When orthorhombic calcium lead zirconium oxide (CaPbZr2O6) (Pmc2_1) (temperature: 300) is calculated with Boltzmann equation in r2SCAN, the average κL at 300 K (BTE, r2SCAN) is 1.40 W/(m·K), the 300 K lattice thermal conductivity (LTC) in the lowest-κ direction from r2SCAN Boltzmann transport calculations is 1.22 W/(m·K), the r2SCAN Boltzmann-transport lattice thermal conductivity anisotropy (highest/lowest direction) at 300 K is 1.25, the mode-averaged phonon linewidth normalized by frequency at 300 K with the r2SCAN meta-GGA is 6.7 % and the relative coherence contribution to the lattice thermal conductivity at 300 K (r2SCAN) is 47 %.
When the (211) surface of Tl2WO3(TeO3) (P213) is calculated with r2SCAN (remark: perhaps lowered by a distortion), the surface energy σ is 0.29 J/m^2.